Computed values

Compound & Case & Theory & Remark & Result \\
\hline
acetic acid adsorbed on GaN(0001), with H on three in four of the top Ga atoms & molecularly adsorbed at 0.95 per nm² & r²SCAN+rVV10 & the slab has an unscreened polarization field; at best metastable, as a reacted form is lower in r2SCAN+rVV10 & deformation energy of the surface 0.22 eV; deformation energy of the adsorbate 0.17 eV; interaction energy of the deformed adsorbate and surface -2.06 eV; nonlocal dispersion term of the adsorption energy -0.27 eV \\
AsH3 adsorbed on Si(110), with one H on each top Si atom & coverage 0.80 per nm², intact & r²SCAN+rVV10 & - & deformation energy of the surface 0.00 eV; deformation energy of the adsorbate 0.00 eV; interaction energy of the deformed adsorbate and surface -0.14 eV; nonlocal dispersion term of the adsorption energy -0.10 eV; zero-point energy change on adsorption 0.02 eV; highest harmonic wavenumber of the adsorbate 2196 cm-1 \\
PH$_{3}$ adsorbed on a clean amorphous HfO$_{2}$ surface & molecularly adsorbed at 0.84 per nm² & r²SCAN+rVV10 & one small patch, and a learned potential made the glass & deformation energy of the surface 0.16 eV; deformation energy of the adsorbate 0.09 eV; interaction energy of the deformed adsorbate and surface -1.36 eV; nonlocal dispersion term of the adsorption energy -0.21 eV; zero-point energy change on adsorption 0.09 eV; highest harmonic wavenumber of the adsorbate 2497 cm-1 \\
N$_{2}$H$_{4}$ on bare wurtzite-structured ZnO(10$\bar{1}$0) & molecularly adsorbed at 0.75 per nm² & r²SCAN+rVV10 & - & deformation energy of the surface 0.57 eV; deformation energy of the adsorbate 0.43 eV; interaction energy of the deformed adsorbate and surface -2.99 eV; nonlocal dispersion term of the adsorption energy -0.23 eV; zero-point energy change on adsorption 0.10 eV; highest harmonic wavenumber of the adsorbate 3531 cm-1 \\
ZrCl4 adsorbed on diamond(111), with one H on each top C atom & coverage 1.14 per nm², intact & r²SCAN+rVV10 & - & deformation energy of the surface 0.00 eV; deformation energy of the adsorbate 0.00 eV; interaction energy of the deformed adsorbate and surface -0.40 eV; nonlocal dispersion term of the adsorption energy -0.33 eV; zero-point energy change on adsorption 0.01 eV; highest harmonic wavenumber of the adsorbate 426 cm-1 \\